C3H5N5O2 (C2/c) / r2SCAN+rVV10 / theoretical band gap 3.52 eV
RuYLiH6 (F-43m, no. 216) / DFT (r2SCAN) / theoretical band gap 3.02 eV
AlGaCu2S4 (I-4, no. 82) / hybrid DFT (HSE06) / theoretical band gap 2.61 eV
half-Heusler HfIrAs (F-43m) / hybrid DFT (HSE06) / theoretical band gap 0.15 eV
GaCu5P (P4/mmm, no. 123) / DFT (r2SCAN) / theoretical band gap 0.00 eV
Ga2Sr3O6 (I4/mmm, no. 139) / hybrid DFT (HSE06) / theoretical band gap 2.85 eV
Fe2MnV (F-43m, no. 216) / DFT (r2SCAN) / theoretical band gap 0.00 eV
CoCuSe4 (P2/m, no. 10) / hybrid DFT (HSE06) / theoretical band gap 0.00 eV
AgTlSO4 (P63, no. 173) / hybrid DFT (HSE06) / theoretical band gap 4.76 eV
BiCl3 (Pnma, no. 62) / hybrid DFT (HSE06) / theoretical band gap 4.29 eV
PbRh6U (P4/mmm, no. 123) / DFT (r2SCAN) / theoretical band gap 0.00 eV
In2YbS4 (Cccm, no. 66) / hybrid DFT (HSE06) / theoretical band gap 1.52 eV
TcAg2CsBr8 (P-1, no. 2) / hybrid DFT (HSE06) / theoretical band gap 0.00 eV
ZrPa2Sr3N6 (C2/m, no. 12) / hybrid DFT (HSE06) / theoretical band gap 0.00 eV
MgLiCsPo2 (I-4m2, no. 119) / hybrid DFT (HSE06) / theoretical band gap 2.28 eV
SiC (P3m1) / GW (G₀W₀@r2SCAN) / theoretical band gap 3.00 eV; vs observed: SiC (phase not stated): band gap = 3.0 eV (indirect)
Bi2ZnCa2 (P21/c, no. 14) / hybrid DFT (HSE06) / theoretical band gap 0.61 eV
CdCa2Cs3Cl9 (P-3m1, no. 164) / hybrid DFT (HSE06) / theoretical band gap 5.93 eV
UCa2Na3Te6 (C2/m, no. 12) / r2SCAN+rVV10 / theoretical band gap 1.03 eV
VTlAsO6 (C2, no. 5) / DFT (r2SCAN) / theoretical band gap 0.00 eV
PtPdFe (C2/c, no. 15) / hybrid DFT (HSE06) / theoretical band gap 0.00 eV
Ag3YCl7 (Cm, no. 8) / r2SCAN+rVV10 / theoretical band gap 0.00 eV
Rb2MoI2Br4 (C2/m) / hybrid DFT (HSE06) / theoretical band gap 1.16 eV
MgN2H6Br2 (Pnma, no. 62) / hybrid DFT (HSE06) / theoretical band gap 5.60 eV
C15H16N2O2 (P-1, no. 2) / r2SCAN+rVV10 / theoretical band gap 3.14 eV
Ag4ScY5 (P4/mmm, no. 123) / DFT (r2SCAN) / theoretical band gap 0.00 eV
InNi2Sc4Ge4 (C2/m, no. 12) / DFT (r2SCAN) / theoretical band gap 0.00 eV
PaBr4F (I4/m, no. 87) / r2SCAN+rVV10 / theoretical band gap 2.00 eV
NiTlCsF6 (Imma, no. 74) / hybrid DFT (HSE06) / theoretical band gap 3.12 eV
BeNa3O3 (P21/c, no. 14) / hybrid DFT (HSE06) / theoretical band gap 2.29 eV
Tl3Cu2NiF9 (P-3m1) / r2SCAN+U / theoretical band gap 0.00 eV
CuK4CsAs2 (P63/mmc, no. 194) / hybrid DFT (HSE06) / theoretical band gap 1.10 eV